Simulation summary

r2SCAN ΔSCF on r2SCAN+rVV10 geometries run on adsorbate-free Rh(111), surface Rh atom (bonded to 9 Rh, and to Co of the adsorbate; level with the adsorbate-free surface's top heavy atom) beside intact adsorbed CoCp(CO)2, adsorbed at an areal density of 1.01/nm² (remark: its lab check passed, but had no case like this; at best metastable, as a reacted form is lower) finished: core-level Rh 3d5/2 binding energy (from the Fermi level, calibrated to one measured line) = 306.90 eV, core-level Rh 3d5/2 binding-energy shift (relative to the substrate's own line) = -0.32 eV, initial-state part of the Rh 3d5/2 shift (relative to the substrate's own line) = -0.36 eV, final-state (screening) part of the Rh 3d5/2 shift (relative to the substrate's own line) = 0.04 eV